Calculated properties

rev-vdW-DF2 gives CH3N(C)CH/Rh(111) a shortest bond from adsorbate C to surface Rh of 1.93 Å, a longest C-N bond length within the adsorbate of 1.46 Å and a C-H bond length within the adsorbate of 1.10 Å.